Computed values

Formula  Case  Theory  Remark  Result
monoclinic HfO2  Se dopant on an O site (Se_O), 4-fold Hf-coordinated O site, mean distance 2.20 Å, total magnetic moment 1 μB for q = +5 and 0 μB for q = +4  DFT (r2SCAN)  it has rearranged away from the named sites; one charge is never the lowest (negative U); an unsure charge correction; one charge would lose its carrier to a band; such energies were too low in their lab check  vertical optical emission energy, conduction band to defect, charge +5 before capture 4.31 eV
β-Si3N4  Ta dopant on a Si site (Ta_Si), net spin moment: 0 μB for charge +1, 1 μB for charge 0  hybrid DFT (HSE06)  such energies were too low in their lab check  vertical optical emission energy, conduction band to defect, charge +1 before capture 1.97 eV; vertical electron photoionization energy of the defect in charge state 0 3.45 eV; vertical emission energy for radiative hole capture at charge state 0 2.31 eV; vertical valence-band-to-defect transition energy, initial charge +1 3.80 eV